Computed values

Q: What does r2SCAN+D3(BJ) give for monoclinic HfS2Br2 [C2/m, no. 12] (remark: doubtful)?
A: The mean electron mass is 1.40 electron masses.

Q: What does rev-vdW-DF2 give for monoclinic bismuth selenide BiSe2 [C2/m, no. 12] ((001) in-plane biaxial strain of +0.75%) (remark: doubtful)?
A: The mean electron mass is 0.20 electron masses.